Computed values

Calculations on Ti6In2C (Fm-3m) with r2SCAN meta-GGA yield a V/N of 16.7 Å3/atom.